First-principles data

PBE+D3(BJ) predicts that neutral Sn_{Zr} in Hf2Zr2SnS10 [No. 164] (45-atom cell, μi = μi(pure element)) has a formation energy of 4.00 eV.
vdW-DF-cx predicts that a neutral Cu vacancy (site 3 of 3) in SrHfCu10 [P6/mmm] (36-atom cell, from the pure elements) (remark: doubtful: it includes the strain energy of another functional's geometry) has a formation energy of 0.50 eV.
PBE+D3(BJ) predicts that neutral V_{Ge} (next to 3 Ge and 1 Sn) in SnGe3 [No. 160] (Sn-rich environment, 28 atoms per supercell) (remark: doubtful: it includes the strain energy of another functional's geometry) has a formation energy of 1.16 eV.
PET-MAD-S 1.6 (machine-learned potential) predicts that neutral V_{In} (next to 3 C and 1 O) in In2CO [No. 156] (36-atom cell, μi = μi(pure element)) has a formation energy of 5.12 eV.
LDA gives neutral V_{As} (site 2 of 5) in In3Ga3As5Sb [No. 156] (48-atom cell, μi = μi(pure element)) (remark: doubtful: it includes the strain energy of another functional's geometry) a formation energy of 2.92 eV.
GGA-PBEsol gives neutral V_{Te} (next to 2 Pd and 1 Pt) in PtPdTe4 [No. 10] (24-atom cell, μi = μi(pure element)) a formation energy of 1.69 eV.
r²SCAN predicts that neutral Si_{Sn} in SnSiC2 [No. 186] (32-atom cell, μi = μi(pure element)) (remark: doubtful: it includes the strain energy of another functional's geometry) has a formation energy of -2.01 eV.
PET-MAD-S 1.6 (machine-learned potential) predicts that neutral B_{i} in platinum (Pt) (27-atom cell, μi = μi(pure element)) has a formation energy of -0.73 eV.
LDA gives neutral V_{N} (site 3 of 3) in Hf2Zr3N5 [No. 12] (30-atom cell, μi = μi(pure element)) (remark: doubtful: it includes the strain energy of another functional's geometry) a formation energy of 4.00 eV.
GGA-PBE predicts that a neutral O interstitial in Li2Co3NbO8 [R-3m] (28-atom cell, from the pure elements) (remark: doubtful: it includes the strain energy of another functional's geometry) has a formation energy of 1.72 eV.
GGA-PBEsol predicts that neutral Cu_{Al} in Ti2CuAl [No. 47] (32-atom cell, μi = μi(pure element)) has a formation energy of 0.82 eV.
GGA-PBEsol gives a neutral K vacancy in K2GeF6 [P-3] (27-atom cell, from the pure elements) a formation energy of 7.05 eV.
SCAN predicts that neutral W_{Si} (site 3 of 4) in W3MoSi8 [No. 10] (24-atom cell, μi = μi(pure element)) (remark: doubtful: it includes the strain energy of another functional's geometry) has a formation energy of 3.79 eV.
GGA-PBE gives neutral Cl_{i} in alpha-cesium chloride [No. 221] (Cl-rich environment, 32 atoms per supercell) (remark: doubtful: it includes the strain energy of another functional's geometry) a formation energy of 1.35 eV.
SevenNet-0 (machine-learned potential) gives neutral N_{C} (site 1 of 2) in Ti4C3N [No. 166] (32-atom cell, μi = μi(pure element)) a formation energy of -1.78 eV.
r²SCAN predicts that a neutral Hg-on-Se antisite in Cd2HgSeTe2 [P3m1] (24-atom cell, from the pure elements) has a formation energy of 2.95 eV.
r²SCAN predicts that neutral V_{Mg} in MgZn2O3 [No. 186] (48-atom cell, μi = μi(pure element)) has a formation energy of 8.76 eV.
r²SCAN predicts that neutral V_{O} in HZO (HfZrO4) [No. 88] (24-atom cell, μi = μi(pure element)) has a formation energy of 6.46 eV.
SevenNet-l3i5+D3(BJ) (machine-learned potential) gives a neutral I interstitial in BaSrPI [R3m] (28-atom cell, from the pure elements) a formation energy of -1.00 eV.
r²SCAN predicts that neutral W_{Ta} in TaWC2 [No. 25] (32-atom cell, μi = μi(pure element)) has a formation energy of 0.01 eV.
MACE-MPA-0 (machine-learned potential) gives neutral V_{P} in Ga4PN3 [No. 215] (64-atom cell, μi = μi(pure element)) a formation energy of 1.37 eV.
PET-OMat-S+D3(BJ) (machine-learned potential) predicts that a neutral Na vacancy in NaLiTa2O6 [R3] (40-atom cell, from the pure elements) has a formation energy of 4.10 eV.
r²SCAN gives neutral Pt_{Al} (11-fold site) in Pt2Al3 [No. 164] (in-plane strain: -0.8% biaxial, plane: (0001), cell size: 45 atoms, μ_Al at the Al-rich limit) (remark: doubtful: it includes the strain energy of another functional's geometry) a formation energy of 4.43 eV.
r²SCAN gives neutral V_{Ru} in B2 TiRu (Ru-rich environment, 32 atoms per supercell) a formation energy of 2.99 eV.
GGA-PBEsol predicts that neutral O_{i} in 2H-germanium (36-atom cell, μi = μi(pure element)) has a formation energy of -1.33 eV.
PET-MAD-S 1.6 (machine-learned potential) gives neutral V_{Rh} in NiAs-type rhodium monotelluride (Rh-rich environment, 32 atoms per supercell) a formation energy of -0.25 eV.
SevenNet-l3i5+D3(BJ) (machine-learned potential) gives neutral Te_{Bi} in BiSbSe2Te [No. 160] (35-atom cell, μi = μi(pure element)) a formation energy of 0.90 eV.
rev-vdW-DF2 predicts that a neutral Mo vacancy (site 1 of 2) in Mo3SnS8 [P-6m2] (36-atom cell, from the pure elements) has a formation energy of 5.83 eV.
GGA-PBE gives neutral Si_{Pd} in GdRuPdSi2 [No. 119] (25-atom cell, μi = μi(pure element)) a formation energy of 1.85 eV.
rev-vdW-DF2 predicts that neutral Pd_{Pt} in PdPtTe2 [No. 160] (28-atom cell, μi = μi(pure element)) has a formation energy of 0.04 eV.
rVV10 predicts that neutral Mn_{Bi} (site 2 of 2) in MnBi2Se2Te2 [No. 1] (28-atom cell, μi = μi(pure element)) has a formation energy of 0.60 eV.
PET-MAD-S 1.6 (machine-learned potential) gives neutral V_{Th} in ThTiB4 [No. 65] (24-atom cell, μi = μi(pure element)) a formation energy of 5.40 eV.